First-principles data

* Ba2LaBiO6 (Fm-3m, cubic): B1WC calculated band gap 3.96 eV; vs lab value: Ba2LaBiO6 (phase not stated): optical gap = 1.77 eV (powder, square-root (indirect-type) extrapolation, diffuse reflectance)